thortveitite-type Sc$_2$Si$_2$O$_7$ (+3% biaxial strain in the (100) plane) was studied in LDA, where its energy relative to the unstrained cell equals 14.56 meV/atom and its mean in-plane stress, positive in tension equals 7.157 GPa.
Al4N3P (Pm) (+1.5% biaxial strain in the (001) plane) was studied in TPSS, where its energy relative to the unstrained cell equals 4.947 meV/atom and its mean in-plane stress, positive in tension equals 4.213 GPa.
Within LDA, Ga2Se3 (I41md) (-1.2% biaxial strain in the (001) plane) is found to have an energy relative to the unstrained cell of 1.979 meV/atom and a mean in-plane stress, positive in tension of -1.008 GPa.
Within TM, Mg$_3$MoP$_4$ (No. 31) (+0.5% uniaxial strain along [100]) is found to have an energy relative to the unstrained cell of 0.059 meV/atom and a uniaxial stress, positive in tension of 0.165 GPa.
Al$_3$GaO$_4$ (No. 1) (-1.2% uniaxial strain along [001]) was studied in r2SCAN, where its energy relative to the unstrained cell equals 0.937 meV/atom and its uniaxial stress, positive in tension equals -1.682 GPa.
TlGaSSe (No. 12) (+3% uniaxial strain along [100]) was studied in r2SCAN+rVV10, where its energy relative to the unstrained cell equals 3.232 meV/atom and its uniaxial stress, positive in tension equals 1.472 GPa.
Within PET-OMAD-S (machine-learned potential), Co$_3$NiSi$_8$ (No. 221) (+3% biaxial strain in the (110) plane) is found to have an energy relative to the unstrained cell of 20.00 meV/atom and a mean in-plane stress, positive in tension of 7.625 GPa.
Within PBEsol, Mg$_4$ZnO$_5$ (No. 87) (+0.5% biaxial strain in the (100) plane) is found to have an energy relative to the unstrained cell of 0.391 meV/atom and a mean in-plane stress, positive in tension of 1.593 GPa.